Task: estimate the RPBE//r2SCAN+rVV10 result for the reaction BH2* → BH* + H* (decomposition of an adsorbed fragment; the group's H moves to a surface Si atom that is three or more bonds from its site, and its B atom bonds to a surface Si atom that is two bonds from its site) at the two atoms of one dimer (Si-BH2 and Si-H) on otherwise clean Si(001)-2×1, with one Ge atom in the nearest like top site that isn't bonded to the site (2.36 nm² cell) (remark: r2SCAN+rVV10 missed its lab check on barriers; a bare dimer is flat rather than buckled in some state; a spin crossing wasn't calculated; a structure isn't fully relaxed; the surface rearranged as it relaxed).
Answer: barrier height 1.87 eV and reverse reaction barrier 2.13 eV

Task: estimate the optB88-vdW//r2SCAN+rVV10 result for the reaction OH* + MeSO3H → O3SMe* + H2O (MeSO3H = methanesulfonic acid) on a-SiO2 (4.1 OH/nm²) (supercell area of 1.45 nm²) (remark: r2SCAN+rVV10 missed its lab check on barriers; one patch of a glass that a learned potential made; the slab has a lower form).
Answer: Ea from the adsorbed state 0.77 eV and transition-state energy relative to the separated reactants -0.58 eV

Task: estimate the HSE06-D3(BJ)//r2SCAN+rVV10 result for the reaction Mo(CO)5* + H2 → Mo(CO)5(H2) (which leaves the surface) on hydroxylated monoclinic ZrO2(-111), with 4.5 bridging OH per nm², carrying the product of Mo(CO)6 → Mo(CO)5* + CO (supercell area of 1.33 nm²) (remark: not checked against measurements).
Answer: Ea from the adsorbed state 1.05 eV, transition-state energy relative to the separated reactants 0.83 eV, energy of the adsorbed products relative to the separated reactants 0.50 eV, reaction energy from the separated reactants to the separated products 1.32 eV and byproduct desorption energy, E_des 0.81 eV

Task: estimate the RPBE//r2SCAN+rVV10 result for the reaction SbH3(g) → SbH2* + H* (dissociative adsorption) at the two atoms of one dimer (bare Si and bare Si) on Cl-terminated Si(001)-2×1 (except at the reaction site) (simulation cell of area 2.36 nm²) (remark: r2SCAN+rVV10 missed its lab check on barriers).
Answer: Ea (from the adsorbed state) 0.42 eV, transition-state energy relative to the separated reactants -0.01 eV and reverse barrier height 1.99 eV

Task: estimate the rev-vdW-DF2//r2SCAN+rVV10 result for the reaction RuCp2 → C10H9Ru* + H* (by C-H scission, on the surface's metal atoms; RuCp2 = bis(cyclopentadienyl)ruthenium) at a full inhibitor layer of 3-hexyne (bound by hexyne → C6H9* + ½ H2; 2.8 per nm²) on clean (100) surface of TiN (supercell area of 1.78 nm²) (remark: not checked against measurements; a higher saddle may lie on the way; an unconfirmed saddle; its electronic state is in doubt).
Answer: Ea from the adsorbed state 2.99 eV

Q: What does r2SCAN+rVV10 give for the reaction CH3* + H* → CH2* + H2(g) (elimination from an adsorbed fragment; the group's H leaves with the other site's H, and its C atom bonds to that site) at an atom of a step's edge and the lower terrace's nearest (Si-CH3 and C-H) on otherwise H-covered 4H-SiC(000-1) with bilayer steps (2.62 nm² cell) (remark: not checked against measurements)?
A: The barrier height is 4.39 eV and the reverse activation barrier measured from the adsorbed final state is 1.80 eV.

Q: What does rev-vdW-DF2 on r2SCAN+rVV10 geometries give for the reaction Si-O + NH3 → Si-NH2 + H-O of one molecule with one Si-O bond in Si32C16O48H32 supercell representing OSG (SiCOH) with one CH2 bridge per three oxygen bridges (bond with min. ETS among those tested) (remark: barely checked against measurements; the glass is a bond-switching model; probably about 0.2 eV too low, to judge by coupled cluster on molecules)?
A: The Ea (from the molecule's lowest state next to the bond) is 1.25 eV.

Q: What does r2SCAN+rVV10 give for the reaction Cl* + SiH3* → SiH3Cl (ligand's removal by a reducing agent's fragment; following SiH3Cl → SiH3* + Cl*; the grafted Si is bonded to three Ru of the surface) on bare Ru(0001) (1.01 nm² cell) (remark: not checked against measurements; other bonds change too)?
A: The activation energy from the start of the reaction path is 0.93 eV and the reverse activation barrier measured from the adsorbed final state is 0.14 eV.

Task: estimate the ωB97M-V//r2SCAN+rVV10 result for the ligand transfer F* + AlCl(CH3)2 → CH3* + AlFCl(CH3), which hands CH3 to a top Zr atom (originally bonded to 6 F) on ZrF4 (β polymorph), (100) surface (cell area 1.54 nm²) (remark: r2SCAN+rVV10 missed its lab check on barriers; a higher saddle may lie on the way; the barrier may be largely the molecule's release from another site).
Answer: intrinsic activation energy (relative to the adsorbed reactant) 0.89 eV, transition-state energy relative to the separated reactants -0.89 eV, reverse reaction barrier with the products still adsorbed 0.59 eV and highest overall barrier between any state and a later state, with the desorption step counted 2.18 eV

Q: What does RPBE//r2SCAN+rVV10 give for the etch step (*N)2(*NH)SiF + HF(g) + NH3(g) → (*N)(*NH)SiF2 + *NH + NH3(g) (HF breaking the Si-N back bond (to *N), with NH3 as the proton's relay) on β-phase Si3N4 (0001) surface functionalized with OH at 6.0 groups/nm² and NH at 6.0 groups/nm² (in-plane cell area of 1.50 nm²) (remark: r2SCAN+rVV10 missed its lab check on barriers; the surface is metastable, as it has a lower form)?
A: The energy barrier from the adsorbed reactants to the transition state is 1.32 eV, the transition-state energy relative to the separated reactants is 0.56 eV and the E(TS) − E(adsorbed products) is -0.01 eV.

Q: What does optB88-vdW//r2SCAN+rVV10 give for the reaction Ru(tmm)(CO)3 → Ru(tmm)(CO)2* + CO (Ru(tmm)(CO)3 = tricarbonyl(trimethylenemethane)ruthenium) on fluorine-functionalized amorphous Al2O3 at a coverage of 7.2 F/nm² (supercell area of 1.11 nm²) (remark: r2SCAN+rVV10 missed its lab check on barriers; one patch of a glass that a learned potential made; the slab has a lower form)?
A: The Ea from the adsorbed state is 1.59 eV and the transition-state energy relative to the separated reactants is 0.38 eV.

Task: estimate the rev-vdW-DF2//r2SCAN+rVV10 result for the reaction C4H10N* → C4H9N + H* at a full inhibitor layer of butylamine (bound by BuNH2 → C4H10N* + ½ H2; 6.1 per nm²) on clean (110) surface of tungsten (supercell area of 1.48 nm²) (remark: r2SCAN+rVV10 missed its lab check on layers' densities and losses).
Answer: activation energy Ea 0.98 eV, heat of reaction at the DFT energy level (ΔE), to adsorbed products 0.43 eV, energy of reaction to the separated products 1.58 eV and byproduct desorption energy, E_des 1.15 eV